First-principles data

hcp elemental magnesium (space group P6₃/mmc) was studied in LDA (remark: without LO-TO splitting), where its ω_max(Γ) equals 256 cm-1. As measured, it has a highest zone-centre phonon of 7.23 THz, or 241 cm⁻¹ (hcp, 290 K, Γ3+ mode, from force-constant fit to measured phonon data).
Within LDA, Cu1 Ni1 Pd1 Sn1 (space group Pmmm) (applied [001]–[010] shear of +2.4%) (remark: without LO-TO splitting) is found to have an ω_max(Γ) of 242 cm-1.